4H-SiC (P63mc), O on C's site next to a vacancy of C, 4H polytype, charge +1, spin 1/2, on the hexagonal site of C and the quasi-cubic site of C, about Cs symmetry, nucleus: C with 4 Si at 1.86 to 1.90 Å, 1.89 Å from the atom with the most spin, mean of 2 alike | PBEsol on HSE06 geometries | isotropic ¹³C hyperfine coupling constant 5.72 MHz | b(¹³C) (where A∥ = a + 2b) 1.86 MHz | local spin population from Voronoi analysis 0.018 electrons